DFT results

Compound & Symmetry & Case & Theory & γ_surf [J m⁻²] \\
\hline
K3Bi4Te8 & P-3m1 & (0001) surface & r2SCAN meta-GGA & 0.10 \\